When the 2D heterostructure SnO/PtO$_2$ is calculated with r²SCAN+rVV10, the binding energy between the layers is 15.4 meV/Å^2 and the interlayer distance d is 3.09 Å.

When Bi2Te2S on InSe is calculated with r²SCAN+rVV10, the binding energy between the layers is 12.7 meV/Å^2, the interlayer distance d is 3.53 Å and the interfacial dipole is -0.0394 eV.

We ran r²SCAN+rVV10 on the 2D heterostructure PtTe$_2$/WSSe and found that its binding energy between the layers is 15.7 meV/Å^2, its interlayer distance d is 3.69 Å and its interfacial dipole is 0.0359 eV.

We ran r²SCAN+rVV10 on the 2D heterostructure ZrSSe/PtTeS and found that its binding energy between the layers is 14.7 meV/Å^2, its interlayer distance d is 3.31 Å and its interfacial dipole is -0.0811 eV.

We ran r²SCAN+rVV10 on the 2D heterostructure CaFI/MoSi$_2$N$_4$ and found that its binding energy between the layers is 14.1 meV/Å^2, its interlayer distance d is 3.57 Å and its interfacial dipole is 0.0211 eV.

We ran r²SCAN+rVV10 on the 2D heterostructure MgI$_2$/GaS and found that its binding energy between the layers is 10.3 meV/Å^2, its interlayer distance d is 3.66 Å and its interfacial dipole is -0.0353 eV.

When MoTeS on PbI2 is calculated with r²SCAN+rVV10, the binding energy between the layers is 12.1 meV/Å^2, the interlayer distance d is 3.52 Å and the interfacial dipole is 0.114 eV.

We ran r²SCAN+rVV10 on the 2D heterostructure WSi$_2$N$_4$/MoSeTe and found that its binding energy between the layers is 19.0 meV/Å^2, its interlayer distance d is 3.57 Å and its interfacial dipole is -0.144 eV.

When the 2D heterostructure MoSi$_2$N$_4$/BiI$_3$ is calculated with r²SCAN+rVV10, the binding energy between the layers is 13.5 meV/Å^2, the interlayer distance d is 3.53 Å and the interfacial dipole is -0.0632 eV.

When the 2D heterostructure WSeTe/WSSe is calculated with r²SCAN+rVV10, the binding energy between the layers is 17.9 meV/Å^2, the interlayer distance d is 3.77 Å and the interfacial dipole is -0.0324 eV.

We ran r²SCAN+rVV10 on the 2D heterostructure PtSe$_2$/MoSi$_2$N$_4$ and found that its binding energy between the layers is 16.7 meV/Å^2, its interlayer distance d is 3.42 Å and its interfacial dipole is 0.160 eV.

When the 2D heterostructure HfS$_2$/W$_{0.25}$Mo$_{0.75}$S$_2$ is calculated with r²SCAN+rVV10, the binding energy between the layers is 15.9 meV/Å^2, the interlayer distance d is 3.33 Å and the interfacial dipole is 0.0253 eV.